compound; case; method; remark; N↑ − N↓ summed over all As atoms [electrons]; N↑ − N↓ summed over all Ga atoms [electrons]; N↑ − N↓ summed over all O atoms [electrons]; N↑ − N↓ summed over all Sn atoms [electrons]
GaAs; defect pair of an oxygen-on-arsenic substitution and a tin-on-gallium substitution, +1 charge state, S = 1/2, near-C3v symmetry; DD-PBE0 on HSE06 geometries; this charge is never the stable one; 0.41; 0.14; 0.10; 0.35